Relaxed structures from a DFT study of the aqueous cleavage of the Si-N bond of SiCl(OH)2-NHSiH3 (a cluster model of nitride with leftover Cl) by HO2⁻ (keeping its O-O bond); 3 further explicit waters

They can include metastable forms and fragments. Learned potentials proposed many of the starting structures.

The reactants' complex (1 Cl, 13 H, 1 N, 7 O and 2 Si atoms, charge -1, singlet), relaxed in B3LYP-D4 in a continuum of water:
24
pbc="F F F"
O -0.818 0.122 0.037
Si -0.182 1.254 -0.877
O 0.775 2.314 -0.057
Cl -1.757 2.466 -1.653
N 0.682 0.627 -2.214
Si 0.613 -0.973 -2.875
O -1.075 1.027 2.495
O 0.181 1.736 2.588
O 1.83 -0.309 3
O 0.675 -1.816 1.074
O -3.088 -1.158 -0.548
H -1.044 0.649 1.557
H 0.646 2.267 0.921
H 1.254 1.291 -2.739
H 1.358 -0.964 -4.158
H 1.229 -1.984 -1.974
H -0.786 -1.405 -3.122
H 0.829 1.004 2.816
H 1.69 -0.755 3.849
H 1.463 -0.929 2.314
H 1.265 -2.146 0.379
H 0.121 -1.108 0.632
H -2.249 -0.656 -0.351
H -3.612 -0.553 -1.093

The products' complex (1 Cl, 13 H, 1 N, 7 O and 2 Si atoms, charge -1, singlet), relaxed in B3LYP-D4 in a continuum of water:
24
pbc="F F F"
O -0.469 0.546 0.878
Si -0.38 1.553 -0.333
O -0.354 0.901 -1.822
Cl 1.267 2.844 -0.157
N 0.849 -1.539 -1.904
Si 2.534 -1.38 -1.482
O -2.898 2.076 -0.383
O -1.596 2.731 -0.319
O -2.771 1.068 2.118
O -0.84 -2.088 0.577
O 1.546 0.094 2.584
H -3.033 1.797 0.567
H 0.089 -0.003 -1.913
H 0.259 -1.971 -1.18
H 3.24 -2.672 -1.272
H 3.212 -0.648 -2.579
H 2.606 -0.595 -0.227
H 0.658 -1.994 -2.799
H -2.638 1.717 2.825
H -1.854 0.82 1.809
H -1.776 -2.22 0.368
H -0.737 -1.101 0.678
H 0.809 0.279 1.94
H 2.276 -0.215 2.028

An intermediate (1 Cl, 13 H, 1 N, 7 O and 2 Si atoms, charge -1, singlet), relaxed in B3LYP-D4 in a continuum of water:
24
pbc="F F F"
O -1.942 -0.799 -0.863
Si -0.417 -0.284 -0.43
O 0.731 -1.487 -0.281
Cl 0.069 -0.454 -2.925
N 0.052 1.357 -0.549
Si 0.654 2.388 -1.802
O -0.915 -1.402 1.941
O -0.783 -0.116 1.284
O -3.503 -1.717 1.185
O 1.678 0.701 2.546
O 3.192 -0.265 0.312
H -2.026 -1.015 -1.805
H 0.616 -1.961 0.563
H 0.026 1.83 0.356
H -0.301 2.642 -2.907
H 1.955 1.967 -2.374
H 0.884 3.694 -1.12
H -1.882 -1.602 1.816
H -3.13 -1.443 0.314
H -3.77 -2.642 1.067
H 0.792 0.471 2.201
H 2.282 0.43 1.823
H 3.35 0.433 -0.342
H 2.386 -0.727 -0.01

An intermediate (1 Cl, 13 H, 1 N, 7 O and 2 Si atoms, charge -1, singlet), relaxed in B3LYP-D4 in a continuum of water:
24
pbc="F F F"
O 0.723 1.314 1.916
Si 0.8 -0.097 1.049
O 0.182 -1.502 1.705
Cl 2.892 -0.596 1.97
N -0.893 0.281 0.256
Si -1.898 1.66 0.814
O 1.597 -0.125 -0.432
O 0.829 0.268 -1.626
O 1.223 2.892 -1.664
O -1.039 -3.226 -0.249
O 0.055 -2.067 -2.523
H 1.496 1.518 2.461
H 0.824 -2.019 2.215
H -1.457 -0.577 0.235
H -1.194 2.912 0.483
H -3.169 1.577 0.057
H -2.167 1.519 2.258
H -0.645 -2.834 -1.064
H 0.713 3.221 -0.909
H 1.07 1.901 -1.66
H -0.622 -2.726 0.479
H -0.556 0.413 -0.746
H 0.846 -2.545 -2.811
H 0.387 -1.163 -2.214

An intermediate (1 Cl, 13 H, 1 N, 7 O and 2 Si atoms, charge -1, singlet), relaxed in B3LYP-D4 in a continuum of water:
24
pbc="F F F"
O 0.116 0.411 -1.37
Si 0.815 1.008 -0.08
O 0.293 2.404 0.668
Cl 2.323 2.493 -1.391
N -0.246 0.013 1.218
Si -1.934 0.612 1.47
O 2.308 -0.668 1.447
O 2.324 0.38 0.436
O -0.273 -2.147 -1.502
O -1.658 1.847 -2.688
O 1.938 -2.814 -0.094
H 2.208 -1.498 0.894
H 0.669 3.207 0.275
H -0.268 -0.965 0.905
H -2.45 1.139 0.194
H -2.737 -0.551 1.908
H -1.89 1.637 2.528
H 0.255 -0.024 2.114
H -1.106 -2.336 -1.046
H -0.166 -1.136 -1.462
H -0.977 1.312 -2.177
H -2.406 1.926 -2.078
H 1.095 -2.638 -0.594
H 1.768 -3.614 0.425

A reactant or product on its own (1 Cl, 3 H, 4 O and 1 Si atoms, singlet), relaxed in B3LYP-D4 in a continuum of water:
9
pbc="F F F"
O 1.076 1.413 1.039
O 0.807 -0.015 0.995
Si -0.118 -0.36 -0.35
O -1.572 0.342 -0.333
O -0.391 -1.95 -0.292
Cl 0.949 0.209 -2.015
H 0.597 1.674 1.849
H -1.685 1.278 -0.563
H 0.337 -2.59 -0.33
